Calculated properties

* orthorhombic V3MoSi2Ge2 (Pmm2): HSE06 hybrid DFT DOS near E_F (about ±0.2 eV) 0.440 states/eV per atom
* tetragonal tantalum dioxide (P42/mnm), in the unit cell of VO2: MS2 DOS near E_F (about ±0.2 eV) 0.415 states/eV per atom